Computed values

When Ir (Fm-3m) (in uniaxial strain normal to (111), lateral lattice held) is calculated with PBEsol (remark: past the first instability in r2SCAN), the true tensile stress (at 9% tensile strain) is 45.3 GPa, the true tensile stress (at 12% tensile strain) is 52.0 GPa, the true tensile stress (at 15% tensile strain) is 55.0 GPa, the true tensile stress (at 18% tensile strain) is 55.6 GPa, the true tensile stress (at 21% tensile strain) is 54.9 GPa and the true tensile stress (at 24% tensile strain) is 53.1 GPa.
When cubic Si (silicon) (Fd-3m) ([111] tensile test at a constant confining pressure of 4 GPa, other stresses relaxed, stress and strain measured from the hydrostatically compressed state) is calculated with PBEsol, the true tensile stress (at 15% tensile strain) is 22.6 GPa, the true tensile stress (at 17.5% tensile strain) is 23.9 GPa, the true tensile stress (at 20% tensile strain) is 24.4 GPa, the true tensile stress (at 22.5% tensile strain) is 24.3 GPa and the true tensile stress (at 25% tensile strain) is 23.7 GPa.
When cubic Ge (germanium) (Fd-3m) ([100] tensile deformation with full transverse and shear relaxation) is calculated with RPBE, the true tensile stress (at 30% tensile strain) is 12.7 GPa.
When ordered C-for-Ga substitution (1 per 8 Ga sites) in GaAs (gallium arsenide) (F-43m) (Ga7CAs8 (F-43m), uncharged cell, stretched in the [111] direction with all other strains free to relax) is calculated with RPBE, the true tensile stress (at 1% tensile strain) is 1.00 GPa, the true tensile stress (at 2.5% tensile strain) is 2.35 GPa, the true tensile stress (at 5% tensile strain) is 3.93 GPa, the true tensile stress (at 6.2% tensile strain) is 4.24 GPa, the true tensile stress (at 7.5% tensile strain) is 4.49 GPa and the true tensile stress (at 8.1% tensile strain) is 4.63 GPa.